Simulation summary

The (10-12) surface of Ni2Al3 (P-3m1) (outer planes as cut: AlNi/Al/AlNi/AlNi at depths of 0.0/0.7/1.5/2.0 Å, axes: 4.0 × 4.0 × 4.9 Å) was studied in r2SCAN+rVV10//rev-vdW-DF2 (remark: not checked against measurements), where its γ_surf equals 2.62 J/m².

a vacuum-separated HfO₂ (100) slab containing 8 cation planes and constructed from the non-centrosymmetric orthorhombic structure (space group Pca2_1) (in-plane variable-cell relaxation, area A taken as cut, bare surfaces, polar axis ∥ [001]) was studied in PBEsol on r2SCAN+rVV10 geometries (remark: not checked against measurements), where its γ_surf (mean of both faces) equals 1.47 J/m², its relative energy ΔE referenced to monoclinic P21/c bulk equals 349.4 meV per cation, its total energy of the corresponding bulk phase relative to the bulk m-phase (P21/c) equals 60.0 meV per cation and its unsigned vacuum potential jump ΔV_vac between opposite faces equals 0.00 eV.

a freestanding anatase-phase (I41/amd) TiO₂ nanosheet with (112) faces and 6 cation layers (O → 2 Cl substitution, 1 per 29 Å² on each side) was studied in HSE06 on r2SCAN+rVV10 geometries (remark: not checked against measurements), where its γ_surf (mean of both faces, relative to the crystal and free HCl and H2O at 0 K) equals 0.54 J/m², its oxygen-to-chlorine substitution energy of the bare film per O replaced by 2 Cl (reactant HCl, byproduct H₂O, negative if favorable) equals -0.604 eV, its unsigned vacuum potential jump ΔV_vac between opposite faces equals 0.00 eV and its IE shift vs. bare film (from bulk E_v, avg. of both faces) equals 0.67 eV.

Within LDA on r2SCAN+rVV10 geometries, a free-standing (001) film of 5 cation layers cut from α-PbO2-type (Pbcn) GeO2 (indexed on a 4.3 × 5.3 × 4.8 Å cell, bare) (remark: not checked against measurements) is found to have a γ_surf (mean of both faces) of 1.56 J/m², a total energy minus that of the bulk rutile (P42/mnm) phase of 536.7 meV per cation, an energy of the parent bulk crystal relative to bulk rutile (P42/mnm) of 91.3 meV per cation and an unsigned vacuum potential jump ΔV_vac between opposite faces of 0.00 eV.

Within DFT (PBEsol), a (211)-oriented surface of molybdenum (Im-3m, #229) (unreconstructed surface) (remark: not checked against measurements) is found to have a γ_surf of 3.28 J/m². Experimentally, Mo (Im-3m) has a mean surface energy of 1.96 J/m² (at melting point).

Within one-shot HSE06 on r2SCAN+rVV10 orbitals and geometries, a slab model of the tetragonal ZrO₂ (101) surface (P42/nmc, free-standing, 6 cation layers) (orientation given for a 3.6 × 3.6 × 5.2 Å bulk cell, 1×2 slab cell, adsorbate-free) (remark: not checked against measurements) is found to have a γ_surf (mean of both faces) of 1.12 J/m², a relative energy ΔE referenced to monoclinic P21/c bulk of 362.0 meV per cation and a total energy of the corresponding bulk phase relative to the bulk m-phase (P21/c) of 96.6 meV per cation.

a free-standing Hf₀.₅Zr₀.₅O₂ slab (parent phase: monoclinic P21/c, orientation: (011), cation layers: 8) (Hf and Zr planes interleaved one by one, at the film's relaxed in-plane lattice constants, as-cut reference areas, both faces bare) was studied in PBEsol on r2SCAN+rVV10 geometries (remark: not checked against measurements), where its γ_surf (mean of both faces) equals 1.54 J/m², its relative energy ΔE referenced to monoclinic P21/c bulk equals 450.9 meV per cation and its unsigned vacuum potential jump ΔV_vac between opposite faces equals 0.01 eV.

The (110) surface of PtSi (Pnma) (outer planes as cut: Si/Si/Pt2/Si at depths of 0.0/0.4/1.0/1.5 Å, axes: 5.7 × 3.6 × 6.0 Å) was studied in rev-vdW-DF2 (remark: not checked against measurements), where its γ_surf (at mid-range chemical potentials) equals 1.56 J/m², its γ_surf (Si-poor limit) equals 1.66 J/m² and its γ_surf (Si-rich limit) equals 1.45 J/m².

The (3 2 -3) facet of molybdenum disilicide (C11b structure, unreconstructed, vicinal to (110)) was studied in LDA on rescaled PBEsol geometries (remark: not checked against measurements), where its γ_surf equals 2.75 J/m².

a free-standing (0001) film of 5 cation layers cut from layered hexagonal (P63/mmc) AlN (indices based on a 3.3 × 3.3 × 4.1 Å unit cell, bare surfaces) was studied in one-shot HSE06 on r2SCAN+rVV10 orbitals and geometries (remark: not checked against measurements), where its γ_surf (mean of both faces) equals 0.89 J/m², its excess energy over wurtzite bulk (P63mc) equals 434.6 meV per cation and its energy of the crystal that it was cut from relative to the bulk wurtzite (P63mc) phase equals 227.3 meV per cation.

Within one-shot HSE06 on r2SCAN+rVV10 orbitals and geometries, a free-standing α-Al₂O₃(01-12) thin film (corundum, R-3c, 5 cation layers) (indices based on a 4.8 × 4.8 × 13.0 Å unit cell, bare surfaces) (remark: not checked against measurements) is found to have a γ_surf (mean of both faces) of 2.18 J/m² and an energy relative to the bulk α (corundum, R-3c) phase of 662.0 meV per cation.

Within LDA on rescaled PBEsol geometries, a (4-1-30)-oriented surface of ruthenium (P6₃/mmc, #194) (vicinal surface without reconstruction, (10-10) terraces ending in two closely spaced planes, edge termination ranked second in stability by PBEsol, whose most undercoordinated atom is 5-coordinate Ru) (remark: not checked against measurements) is found to have a γ_surf of 3.94 J/m².

Within RPBE//rev-vdW-DF2, a (210)-oriented surface of platinum dialuminide (Fm-3m, #225) (outer planes as cut: Pt/Al2/Pt/Al2 at depths of 0.0/0.7/1.3/2.0 Å) (remark: not checked against measurements) is found to have a γ_surf (at mid-range chemical potentials) of 1.50 J/m².

Within RPBE//rev-vdW-DF2, a (10-11)-oriented surface of palladium silicide (P-62m, #189) (outer planes as cut: Pd/Si/PdSi/Si at depths of 0.0/0.2/0.7/1.2 Å) (remark: not checked against measurements) is found to have a γ_surf (at mid-range chemical potentials) of 1.14 J/m².

Within LDA on r2SCAN+rVV10 geometries, an unsupported MgO(210) film (NaCl structure, Fm-3m, 16 cation layers) (cell: 2×1, cell area: 39 Å², H₂O uptake: 2 per face per cell) (remark: the same calculation in r2SCAN+rVV10 missed its lab check) is found to have a γ_surf (mean of both faces, relative to the crystal and free H2O at 0 K) of 0.15 J/m² and a ΔE_ads per H₂O vs. the bare slab (exothermic if negative) of -2.184 eV.

Within r2SCAN+rVV10//rev-vdW-DF2, a (112)-oriented surface of copper dialuminide (I4/mcm, #140) (outer planes as cut: Al2Cu2/Al/Al/Al2Cu2 at depths of 0.0/0.7/1.4/2.1 Å, axes: 6.0 × 6.0 × 4.9 Å) (remark: not checked against measurements; in this method the crystal is unstable against its neighbouring phases) is found to have a γ_surf (at mid-range chemical potentials) of 1.78 J/m².

Within rev-vdW-DF2, a (331)-oriented surface of nickel disilicide (Fm-3m, #225) (outer planes as cut: Ni/Si/Si/Ni at depths of 0.0/0.3/0.9/1.2 Å) (remark: not checked against measurements; in this method the crystal is unstable against its neighbouring phases) is found to have a γ_surf (at mid-range chemical potentials) of 1.56 J/m², a γ_surf (Si-poor limit) of 1.56 J/m² and a γ_surf (Si-rich limit) of 1.56 J/m².

Within RPBE//rev-vdW-DF2, a (10-12)-oriented surface of tantalum disilicide (P6₄22, #181) (outer planes as cut: TaSi/Ta/TaSi/Si at depths of 0.0/0.5/0.9/1.3 Å) (remark: not checked against measurements) is found to have a γ_surf (at mid-range chemical potentials) of 2.68 J/m².

Within RPBE on rescaled PBEsol geometries, a (223)-oriented surface of titanium nitride (Fm-3m, #225) (miscut from nitrogen-terminated (111), not reconstructed, energetically preferred edge in PBEsol at the middle of the chemical potential range, most undercoordinated atom N with 3 neighbors, 0.33 N atoms per period short of the bulk-plus-terrace count) (remark: not checked against measurements; a single point with large forces left, so relaxing it would change the energy) is found to have a γ_surf (chemical potentials midway between the pure elements' limits) of 2.54 J/m².

Within RPBE//rev-vdW-DF2, the (101) surface of Mo5Si3 (I4/mcm) (outer planes as cut: Mo/Si/Mo/MoSi at depths of 0.0/0.4/0.6/0.8 Å, axes: 9.7 × 9.7 × 4.9 Å) (remark: not checked against measurements) is found to have a γ_surf of 2.11 J/m².

A (10-10)-oriented surface of vanadium disilicide (P6₂22, #180) (outer planes as cut: Si2/V/Si2/Si at depths of 0.0/0.6/1.3/1.9 Å) was studied in RPBE//rev-vdW-DF2 (remark: not checked against measurements), where its γ_surf (at mid-range chemical potentials) equals 2.07 J/m².

Within RPBE//rev-vdW-DF2, the (001) surface of CuAl (C2/m) (outer planes as cut: Al/Al/Al/Cu at depths of 0.0/0.2/0.4/1.7 Å, axes: 12.1 × 4.1 × 6.9 Å) (remark: not checked against measurements) is found to have a γ_surf (at mid-range chemical potentials) of 1.27 J/m².

Within r2SCAN+rVV10, a freestanding (111)-oriented cubic fluorite CeO₂ (Fm-3m) film 4 cation layers thick (uncovered surfaces) (remark: not checked against measurements) is found to have a γ_surf (mean of both faces) of 1.05 J/m², an energy relative to the bulk cubic (fluorite, Fm-3m) phase of 419.6 meV per cation and an unsigned vacuum potential jump ΔV_vac between opposite faces of 0.00 eV.

Within LDA on rescaled PBEsol geometries, a (430)-oriented surface of nickel monoaluminide (Pm-3m, #221) (unreconstructed, vicinal to (110), second most stable step-edge termination (PBEsol, mid-range chemical potentials), lowest-coordinated atom 8-fold Ni, deficit of 0.5 Al atoms per period relative to bulk plus terraces) (remark: not checked against measurements) is found to have a γ_surf (chemical potentials midway between the pure elements' limits) of 2.26 J/m².

a free-standing (110) film of 3 cation layers cut from zinc blende (F-43m) GaN (indices based on a 4.5 × 4.5 × 4.5 Å unit cell, bare surfaces) was studied in PBEsol on r2SCAN+rVV10 geometries (remark: not checked against measurements), where its γ_surf (mean of both faces) equals 2.01 J/m², its excess energy over wurtzite bulk (P63mc) equals 1211.0 meV per cation, its energy of the crystal that it was cut from relative to the bulk wurtzite (P63mc) phase equals 11.9 meV per cation and its unsigned vacuum potential jump ΔV_vac between opposite faces equals 0.00 eV.

Within rev-vdW-DF2, a (111)-oriented surface of nickel monosilicide (Pnma, #62) (outer planes as cut: Ni/Si/Ni/Ni at depths of 0.0/0.2/1.0/1.2 Å, axes: 5.2 × 3.4 × 5.6 Å) (remark: not checked against measurements; the surface reconstructs far from this termination) is found to have a γ_surf (at mid-range chemical potentials) of 2.54 J/m², a γ_surf (Si-poor limit) of 2.46 J/m² and a γ_surf (Si-rich limit) of 2.61 J/m².

Within LDA on r2SCAN+rVV10 geometries, an unsupported ultrathin film of rutile-phase SnO₂ (P42/mnm) consisting of 6 cation planes parallel to (101) (O → 2 Cl substitution, 1 per 27 Å² on each side) (remark: not checked against measurements) is found to have a γ_surf (mean of both faces, relative to the crystal and free HCl and H2O at 0 K) of 0.75 J/m², an energy relative to the bulk rutile (P42/mnm) phase and free HCl and H2O at 0 K of 211.2 meV per cation, an oxygen-to-chlorine substitution energy of the bare film per O replaced by 2 Cl (reactant HCl, byproduct H₂O, negative if favorable) of -1.787 eV and an unsigned vacuum potential jump ΔV_vac between opposite faces of 0.01 eV.

Within optB88-vdW//rev-vdW-DF2, the (213) surface of Al3Ti (I4/mmm) (outer planes as cut: Ti/Al/Al/Al at depths of 0.0/0.4/0.7/1.1 Å, axes: 3.8 × 3.8 × 8.6 Å) (remark: not checked against measurements) is found to have a γ_surf (at mid-range chemical potentials) of 2.13 J/m².